Simulation summary

When CsAuHgTe2 (Cmme) is calculated with SevenNet-0 (machine-learned potential) (remark: without LO-TO splitting), the top optical phonon is 168 cm⁻¹.
When Fe2Pd3Cu (P4/mmm) (on the lattice of Fe2Pd3Au) is calculated with GGA-PBEsol (remark: without LO-TO splitting), the top optical phonon is 221 cm⁻¹.
When ordered Ga0.8Al0.2As0.2Sb0.8 (R3m, No. 160) is calculated with SevenNet-0 (machine-learned potential) (remark: without LO-TO splitting), the top optical phonon is 285 cm⁻¹.
When MoPt2Au (P4/mmm, No. 123) (fixed MoPt2Cu cell) is calculated with EAM (force field) (remark: without LO-TO splitting), the top optical phonon is 221 cm⁻¹.
We ran HISS on YPt2NiB (P4/mmm) (remark: without LO-TO splitting) and found that its top optical phonon is 485 cm⁻¹.
We ran GGA-PBEsol on CuIn (P63/mmc) (+3% uniaxial strain along [1-100], other dimensions held) (remark: without LO-TO splitting) and found that its top optical phonon is 239 cm⁻¹.
We ran SG4 on ordered HgSe0.5Te0.5 (R3m, No. 160) ((11-20) plane strained biaxially by +4.5%) (remark: without LO-TO splitting) and found that its top optical phonon is 153 cm⁻¹.
When ordered SnS1.5Te0.5 (P-3m1, No. 164) ((0001) plane strained biaxially by -0.5%) is calculated with rVV10 (remark: without LO-TO splitting), the top optical phonon is 281 cm⁻¹.